| formula | symmetry | case | theory | remark | result |
|---|---|---|---|---|---|
| beta-Si₃N₄ | - | P dopant on a Si site next to a P dopant on a Si site, M_tot = 0 μ_B at q = 0, M_tot = 1 μ_B at q = -1 | r2SCAN + one-dimensional multiphonon theory with HSE06 coupling | it has rearranged away from the named sites; one charge is never the lowest (negative U); from an extrapolated curve; such values missed their lab check badly, and real capture can be far faster | electron capture cross section by direct multiphonon emission at 300 K for the defect in charge state 0 1.4e-16 cm² |
| cubic SrTiO3 (Pm-3m) with W on 6.25% of the Ti sites (1.0×10²¹ cm⁻³) | - | periodic array of neutral dopants, at the undoped r2SCAN lattice, no spin-orbit coupling | TASK on r2SCAN geometries | not checked against measurements | ratio of free-electron concentration to dopant concentration 2 |
| monoclinic ZrO2 | P21/c | Ge on Zr's site next to Nb on Zr's site, charge -2, spin 1/2, about C1 symmetry, nucleus: O with 1 Ge at 2.02 Å, 1 Zr at 2.05 Å and 1 Nb at 2.06 Å, 2.06 Å from the atom with the most spin | r2SCAN on HSE06 geometries | - | ¹⁷O CQ 2.13 MHz; Voronoi atomic spin population ρ 0.034 electrons |
| α-cristobalite SiO₂(101) with a single-silanol density of 4.9 nm⁻² | - | band of the O-H stretch of weakly hydrogen-bonded OH bonded to Si (the higher in wavenumber of 2 such; 2 modes per cell) at the reacting site before the step Hf-O-H* + ZrCl4 → Hf-O-ZrCl3* + HCl (earlier: HfCl4 binds at O-H and loses Cl as HCl, then H2O replaces the grafted group's Cl with OH, releasing HCl (three times)), cell area 1.6 nm² | rev-vdW-DF2 | not checked against measurements | infrared band strength per cell for out-of-plane polarisation 16 km/mol |
| non-polar orthorhombic (Pbcn) HfO2 with Si on 3.12% of the cation sites and Ce on 3.12% of the cation sites | - | stress-free, one quasi-random Hf30SiCeO64 cell | HSE06 on r2SCAN+rVV10 geometries | not checked against measurements | ΔE_HOMO relative to the polar Pca2_1 phase, aligned at the anions -0.26 eV; lowest unoccupied level relative to that of the polar Pca21 phase, aligned at the anions 0.01 eV |
| MFM capacitor at V = 0 (film: Pca21 Hf₀.₅Zr₀.₅O₂ (111), both electrodes: Ru (0001)) | - | 6 cation planes thick, ordered alloy, hcp Ru strained to fit the film, abrupt single-domain model, polarization counted from cubic fluorite, with Hf in place of all the outermost cations at its top interface, polarized toward the top interface | r2SCAN+rVV10 | the same calculation in HSE06 missed its lab check | electron barrier Φe at the interface with negative bound polarization charge 1.81 eV; n-type Schottky barrier with polarisation pointing towards the interface 1.92 eV; hole Schottky barrier height with polarization pointing away from the interface 2.77 eV; Schottky barrier for holes ΦBp (P toward the contact) 2.65 eV |
| the reaction cyclo[CH(CH3)CH2CH2CH2CH2]* → cyclo[C(CH3)CH2CH2CH2CH2]* + H* on Sc/Si-terminated ScSi(010) (axes c < a < b) | - | - | harmonic transition-state theory on optB88-vdW//rev-vdW-DF2 | the same calculation in rev-vdW-DF2 missed its lab check on barriers | log₁₀ of the forward rate constant kf (s⁻¹) at 200 °C 2.7; log₁₀ of the forward rate constant kf (s⁻¹) at 300 °C 4.4; log₁₀ of the forward rate constant kf (s⁻¹) at 400 °C 5.6; lg(k_rev/s⁻¹) at 300 °C, site-normalised, unit coverages 3.4; log10 of the reaction probability per incident gas molecule at 300 °C -6.7 |
| amorphous indium-zinc oxide (2:1 In:Zn) | - | O atom (bonded to 2 In and 2 Zn; 2.98 Å from the defect) at interstitial H (charge -1; as a hydroxyl; nearest metals Zn at 2.4 Å, In at 2.5 Å, Zn at 2.8 Å, Zn at 2.8 Å and Zn at 2.9 Å) | r2SCAN | such values missed their lab check; a learned potential made the glass; it may ionize in a larger cell; metals trap two of the electrons, and in HSE06 such forms are almost never as stable as charge +1; includes a lasting rearrangement of the glass | C_Q (e²qQ/h) of ¹⁷O 2.29 MHz; asymmetry ηQ of the quadrupole coupling tensor 0.85 |
| zinc-blende InP | F4̄3m | S dopant on a P site next to an In vacancy defect, minimum-energy configuration at every charge state | DD-r2SCAN | - | P_min (q = -1, EF at VBM), lowest principal value of the elastic dipole tensor Pij (P > 0 for expansion) -9.2 eV; elastic dipole P_mid (intermediate eigenvalue, positive for outward expansion of the crystal), charge -1, EF = VBM -5.4 eV; largest elastic dipole eigenvalue at charge -1, Fermi energy at the valence-band maximum (positive if the lattice expands) -3.8 eV |
| Er-doped polar orthorhombic HfO₂ (Pca2₁) with Er on 6.25% of cation sites and charge-compensating vacancies on 1.56% of O sites | - | in-plane lattice fixed to the polar phase's (001) plane at 0% biaxial strain, most stable orientation of this phase, one Hf₃₀Er₂O₆₃ special quasirandom structure | LDA | not checked against measurements | min(apc, bpc, cpc) 4.991 Å; pseudocubic lattice parameter bpc, with apc ≤ bpc ≤ cpc 5.025 Å; longest pseudocubic lattice parameter 5.193 Å |
| single Hf atom on freestanding 1T-SnS₂ monolayer with one S vacancy in the top S layer | - | - | RPBE on r2SCAN+rVV10 geometries | the same calculation in r2SCAN+rVV10 missed its lab check; a lower state that displaces an atom of the sheet isn't counted | lowest-energy-site energy with respect to an adatom on the pristine monolayer -2.25 eV |
| amorphous gallium-zinc oxide (1:5 Ga:Zn) | - | Zn atom (bonded to 4 O; 3.19 Å from the defect) at interstitial H (charge -1; as H on metal; nearest metals Zn at 1.6 Å, Zn at 1.6 Å, Zn at 2.8 Å, Zn at 2.9 Å and Zn at 3.2 Å) | LAK on r2SCAN geometries | such values missed their lab check; a learned potential made the glass; usually not the lowest form at this charge; includes a lasting rearrangement of the glass | ⁶⁷Zn NMR quadrupolar coupling parameter C_Q -15.1 MHz |
| 3C-SiC | F4̄3m | Nb dopant on a Si site, in the q = +1 charge state | r2SCAN + T-matrix | not checked against measurements; the defect's scattering is probably a little low; a charged defect's resonance can depend on the cell's size | lowest resonance frequency in phonon scattering from the phase shifts, including broad resonances 5.3 THz |
| pristine Mo(110) slab | - | band of the N-H stretch of NH bonded to two Mo and N (one mode per cell) at the reacting site after the step N2H4 → NHNH2* + H* (N2H4 dissociates at a bond to H), cell area 1.1 nm² | r2SCAN+rVV10 | not checked against measurements; the product may have lower forms | infrared band strength per cell for out-of-plane polarisation 2.2 km/mol |
| HfZrO₄ | Pc | N dopant on an O site next to a Sr dopant on a Hf site, polar orthorhombic phase, Hf and Zr in alternate (001) planes, charge 0, spin 1/2, on the O site with 2 Hf and 1 Zr at a mean 2.11 Å, about C1 symmetry, nucleus: Zr with 6 O at 1.99 to 2.26 Å and 1 N at 2.19 Å, 2.19 Å from the atom with the most spin | DD-PBE0 on HSE06 geometries | the isotropic part lacks core polarization | b(⁹¹Zr) (axial hf coupling, A∥ = a + 2b) 0.55 MHz |
| PtAl₂ | Fm3̄m | Cd dopant on an Al site, element-rich limits at μi = μi(pure element) or where a vacancy formation energy reaches zero, other compounds neglected | optB86b-vdW on r2SCAN geometries | not checked against measurements | solution energy of Cd under Pt-rich conditions, relative to bulk Cd -0.05 eV; solution energy of Cd under Al-rich conditions, relative to bulk Cd 1.28 eV |